Simulation summary

Calculations on Sr2NiAg [P63/mmc] (on the lattice of Sr2NiCu) with MACE-MPA-0 (machine-learned potential) yield a bulk modulus B of 37 GPa.

Calculations on Zr3NbN [#221] with r²SCAN yield a bulk modulus B of 156 GPa.

Calculations on TaMn2AlB4 [#47] with MACE-MPA-0 (machine-learned potential) yield a bulk modulus B of 221 GPa.

With r²SCAN, we obtain for PtAgRu6 [#10] a bulk modulus B of 272 GPa.

Calculations on Ag3CuIn2 [#38] with SevenNet-l3i5 (machine-learned potential) yield a bulk modulus B of 81 GPa.

Calculations on In2Al4N3As3 [#156] with PET-OMat-S (machine-learned potential) yield a bulk modulus B of 83 GPa.

With EAM (force field), we obtain for Mo6Al7 [#166] (remark: doubtful: it relaxed to a cell whose proportions differ from the given one's by over 8%) a bulk modulus B of 166 GPa.

With GFN1-xTB (tight binding), we obtain for Ag9Li [#47] a bulk modulus B of 80 GPa.